DFT results

Task: estimate the r2SCAN+rVV10 result for KTaS3 (Pnma, no. 62).
Answer: net moment 0.0 μB/atom

Task: estimate the r2SCAN+rVV10 result for Na2GeP2Se6 (C2/m, no. 12).
Answer: density 3.83 g/cm³, energy above competing phases 121 meV/atom and cohesive energy 3.13 eV/atom